Simulation summary

PET-MAD-S 1.6 (machine-learned potential) predicts that a neutral Ag-on-Al antisite in Ag2GaAlSe4 in I-4 (32-atom cell, from the pure elements) has an E_f of 3.24 eV. SevenNet-0 (machine-learned potential) gives Pb incorporated on the Ca sublattice in CaCuBN in P4/nmm (sublattice concentration 1/8) (remark: doubtful: it relaxed to a cell whose proportions differ from the given one's by over 8%) a substitutional energy of 3.79 eV. PET-OMAD-S (machine-learned potential) predicts that neutral antisite Si on the Cu sublattice in ZrTiCu2Si4 in P4mm (relative to the pure elements, supercell of 32 atoms) has an E_f of 0.06 eV. DFT (r2SCAN) gives Cl incorporated on the F sublattice (site 2 of 6) in Ag3SbF12 in P-1 (sublattice concentration 1/24) an a of 5.430 Å, a b-axis length of 5.757 Å, a length of lattice vector c of 7.995 Å, an average bond length at the dopant site (2 nearest neighbors) of 2.317 Å and a ΔV_atom/V_atom of 3.552 %. vdW-DF2 gives the (100) surface of NaLiTe in Pnma (11.4 Å film) an E_vac − E_VBM of 5.36 eV. DSH predicts that a neutral vacancy on the Ga sublattice (site 3 of 3) in Ga4N3P in Pmn2_1 (32-atom supercell) has a calculated energy gap between occupied and unoccupied states of 1.470 eV, a total spin moment m_s of the cell of 3 μ_B and a largest local magnetic moment (spin contribution) of 0.678 μ_B. hybrid DFT (HSE06) predicts that Rb2TeCl2Br4 in I4/m has a formation enthalpy of -1.22 eV per atom. DFT (PBEsol) predicts that BaY2O2 in I4/mmm (remark: without LO-TO splitting) has a highest Γ-point phonon frequency of 492 cm⁻¹. vdW-DF2 predicts that the TiTaFeCo (110) surface in F-43m (4.2 Å thick) (remark: doubtful: it includes the strain energy of another functional's geometry) has an E_surf of 1.91 J/m². mBEEF predicts that Al incorporated on the Pt sublattice (next to 3 Mg and 6 Sn) in MgPtSn in P-62m (sublattice concentration 1/9) has a density of states N(E) averaged over approximately E_F ± 0.4 eV of 0.331 states/eV per atom. hybrid DFT (HSE06) predicts that the CsAuC2 (110) surface in P4/mmm (6.7 Å thick) has an E_surf of 0.11 J/m². LDA (VWN) predicts that Ta4Al5 in I4/mmm has a density of states N(E) averaged over approximately E_F ± 0.2 eV of 0.376 states/eV per atom. BEEF-vdW gives Ta3NbV6Si6 in Amm2 a density of states N(E) averaged over approximately E_F ± 0.4 eV of 0.683 states/eV per atom. SCAN+rVV10 gives the Au6GeBi2 (0001) surface in P-3m1 (5.8 Å thick) a work function Φ of 4.98 eV. DFT (PBEsol) predicts that Ta5W3 in R32 has an average volume per atom of 17.2 Å³ per atom. HISS gives a sheet of ZrS2Br2 in C2/m (1 layer) an E_vac − E_VBM of 7.17 eV. r2SCAN+D3(BJ) predicts that ordered In0.25Ga0.75As in Amm2 (remark: doubtful: it includes the strain energy of another functional's geometry) has a formation enthalpy of -0.32 eV per atom. DFT (r2SCAN) gives a neutral Ga vacancy (site 2 of 4) in Ga4Al3As7 in Imm2 (28-atom cell) a calculated largest gap near E_F of 1.161 eV and a calculated energy gap between occupied and unoccupied states of 0.000 eV. DFT (LDA) predicts that Hg4N2ICl in P6_3/mmc has an average electron effective mass of 0.25 m_0. optPBE-vdW gives the Ir3Sn4 (10-11) surface in R-3m (3.6 Å thick) a work function Φ of 4.49 eV. MS2 gives a 2D slab of β-arsenic telluride (3-layer) an average electron effective mass of 0.06 m_0. hybrid DFT (HSE06) gives the Mn2Ga5 (100) surface in P4/mbm (13.0 Å thick) (remark: doubtful: it includes the strain energy of another functional's geometry) an E_surf of 0.82 J/m². SCAN+rVV10 predicts that the CsCNSe (100) surface in Pnma (4.0 Å thick) has an E_vac − E_VBM of 5.79 eV. DFT (r2SCAN) predicts that the Mg3Ru (100) surface in I4/mmm (6.1 Å thick) has a calculated bandgap of 0.00 eV.